Task: estimate the ωB97M-V//ωB97X-D3(BJ) result for the gas-phase ion-pair formation e⁻ + Ru(Me-amd)(CO)2 → Ru(CO)2⁺ + Me-amd⁻ + e⁻ (Me-amd: N,N'-dimethylacetamidinato) (remark: not checked against measurements; far from the other functionals).
Answer: thermochemical threshold energy at 0 K 9.53 eV